DFT results

CsBaPdS₇ (space group No. 8)
functional: HSE
calculated electronic band gap: 1.9 eV